First-principles data

compound & symmetry & case & method & mean atomic volume [A^3/atom] \\
\hline
LaYIr$_2$Zn & #59 & pressure: 6 GPa & BEEF-vdW & 20 \\
NbSiC$_2$ & #186 & - & SCAN & 12 \\
Hf$_2$CoCu$_3$Al$_2$ & #156 & -1.6% uniaxial deformation along [11-20] & HSE & 15 \\
Nb$_2$MoIr$_3$Co$_6$ & #47 & under biaxial strain of +1.2% in the (001) plane & GGA-PBEsol & 13 \\
Co$_6$Mg$_3$Al$_2$Si & #71 & pressure: 1.5 GPa & HSE & 12 \\
Fe6Al5Ge & Cmmm & - & PET-OMat-S (machine-learned potential) & 12 \\
As4GeS8 & F-43m & - & rSCAN & 23 \\
SrLu$_2$HfO$_6$ & #148 & under biaxial strain of +1% in the (0001) plane & HSE & 15 \\